| Formula | Space group | Case | Functional | Remark | Result | measured |
|---|---|---|---|---|---|---|
| Co15 Fe1 Ni4 | P4/mmm | under 7.5 GPa pressure | PBEsol | - | density of states within about 0.4 eV of the Fermi level 1.114 states/eV per atom; spin polarisation near the Fermi level -53.57 %; largest spin moment on one atom 2.387 μB | - |
| Nb | Pm-3n | - | PBEsol | - | density 8.612 g/cm³; mean distance to the nearest neighbour 2.694 Å; lattice constant a 5.233 Å; mean distance from the Nb site to its first shell of neighbours 3.015 Å | Nb (cubic, Im-3m): density 8.57 g/cm³ (298 K) |
| As1 Bi1 Li6 | P-6m2 | - | r2SCAN | - | elastic constant C13 1.96 GPa; elastic constant C33 80.26 GPa; elastic constant C44 17.16 GPa; Poisson's ratio (Hill average) 0.179; longitudinal speed of sound in a polycrystal 4.199 km/s; transverse speed of sound in a polycrystal 2.624 km/s | - |
| Cl1 F1 Na1 | I4/mmm | (110) biaxial strain, ε = -0.8% | r2SCAN | - | hole mass (harmonic mean over directions) 1.688 m_e; energy relative to the unstrained cell 0.413 meV/atom; mean in-plane stress, positive in tension -0.429 GPa | - |
| K3 Nb1 O2 S1 Se1 | Cmc2$_1$ | - | HSE06 | - | density 2.518 g/cm³; mean distance to the nearest neighbour 2.314 Å; lattice constant a 9.478 Å; lattice constant b 10.49 Å; lattice constant c 9.374 Å | - |
| Ge1 Si2 Sn1 Sr3 | Imm2 | - | PET-OMat-S (machine-learned potential) | without LO-TO splitting | top optical phonon 367 cm⁻¹ | - |
| Hf1 Pt2 S6 | P-31m | - | GW (G0W0@r2SCAN) | - | calculated band gap 2.0 eV | - |
| Au1 Ir1 S4 | P2/m | - | PBEsol | - | hole mass (harmonic mean over directions) 0.511 m_e; shear modulus (Hill average) 47.41 GPa; Young's modulus (Hill average) 114.1 GPa; Poisson's ratio (Hill average) 0.203; longitudinal speed of sound in a polycrystal 4.026 km/s | - |
| In1 S1 | P6$_3$/mmc | under 8 GPa pressure | DD-r2SCANH | - | calculated smallest direct gap 2.382 eV | In1 S1 (β, orthorhombic) at ambient pressure: smallest direct gap 2.58 eV |
| ordered In$_{0.75}$Ga$_{0.25}$P | Amm2 | (001) biaxial strain, ε = +0.75% | PBEsol | - | mean electron mass 0.06 electron masses | - |
| D024 TiPt$_3$ | - | (10-10) biaxial strain, ε = +1.5% | vdW-DF-cx | - | density of states within about 0.4 eV of the Fermi level 0.550 states/eV per atom | - |
| Al1 Mo4 | I4/m | - | HSE06 | - | elastic constant C33 418.7 GPa; elastic constant C44 134.4 GPa; Poisson's ratio (Hill average) 0.279; longitudinal speed of sound in a polycrystal 6.789 km/s; transverse speed of sound in a polycrystal 3.756 km/s; elastic Debye temperature 502.8 K | - |